DFT results

According to PBE, Cu3TeS3Cl in R3m (-0.8% biaxial strain in the (10-10) plane) (remark: doubtful) has a mean electronic relative permittivity of 10.21 and a long-wavelength refractive index (mean over directions) of 3.195. According to PBE, rock-salt magnesium sulfide in Fm-3m has a mean electronic relative permittivity of 5.375. When MgS (Fm-3m) is measured, the electronic permittivity is 5.11 (rock-salt). According to PBE, cubic perovskite strontium stannate (+2% uniaxial strain along [001], other dimensions held) has a mean electronic relative permittivity of 4.582, a long-wavelength refractive index (mean over directions) of 2.140 and a lowest optical phonon at the zone centre (negative if imaginary) of -25.34 cm⁻¹. At the PBE level, cubic hafnium oxide in Fm-3m (at 6 GPa) shows a mean electronic relative permittivity of 5.290, a long-wavelength refractive index (mean over directions) of 2.300 and a birefringence (extraordinary less ordinary index) of 0.000. In experiments on HfO2 (phase not stated) at ambient pressure, the electronic permittivity is 4 (refractive index squared) and the refractive index is 1.95 (infrared). According to PBEsol, CdZn3S3Se in R3m (+3% biaxial strain in the (0001) plane, other dimensions held) (remark: doubtful) has a mean electronic relative permittivity of 6.649 and a long-wavelength refractive index (mean over directions) of 2.579. At the PBE level, InGa2Al3As6 in P31m (remark: doubtful) shows a mean electronic relative permittivity of 12.06 and a long-wavelength refractive index (mean over directions) of 3.473. According to r²SCAN+D3(BJ)-ATM, In3P2As in Imm2 (remark: doubtful) has a mean electronic relative permittivity of 10.46 and a long-wavelength refractive index (mean over directions) of 3.234. According to PBE, magnesium arsenide in Pn-3m (on the lattice of Mg3P2) (remark: doubtful) has a mean electronic relative permittivity of 9.115 and a long-wavelength refractive index (mean over directions) of 3.019. At the PBE+D3(BJ) level, Sn2S3Se in P3m1 (at 1.5 GPa) (remark: doubtful) shows a mean electronic relative permittivity of 10.01. According to LDA, MgCdZn2O4 in Pmm2 (-2% biaxial strain in the (100) plane) (remark: doubtful) has a mean electronic relative permittivity of 5.150 and a long-wavelength refractive index (mean over directions) of 2.269. At the PBE level, orthorhombic barium titanate shows a mean electronic relative permittivity of 5.934 and a long-wavelength refractive index (mean over directions) of 2.436. In experiments on it, the refractive index is 2.395 (orthorhombic, at 589 nm, least principal value). In experiments on BaTiO3 (P4mm), the electronic permittivity is 5.76 (approximate, square of visible refractive index 2.4). At the PBE level, NaTaS3 in R3c (remark: doubtful) shows a mean electronic relative permittivity of 11.64 and a long-wavelength refractive index (mean over directions) of 3.412.